Computed values

[HSE06] CuBiS2 in Pnma: calculated smallest direct gap = 1.567 eV; vs measured: band gap = 1.65 eV
[PBE] V3Co4NiSi4 in Pm, -0.8% biaxial strain in the (001) plane: net moment = 0.13 μB/atom
[HSE06@PBE] Al₃Ta₃N₈ in Pm, #6, +0.75% biaxial strain in the (001) plane: calculated smallest direct gap = 3.811 eV
[PBE] ScHf₃Al₁₂ in P4mm, #99, -2% uniaxial strain along [001]: lattice constant a = 4.026 Å, lattice constant c = 16.84 Å, density = 5.502 g/cm³, mean distance to the nearest neighbour = 2.840 Å, shortest distance from Sc to its first shell of neighbours = 2.837 Å, longest distance from Sc to its first shell of neighbours = 2.986 Å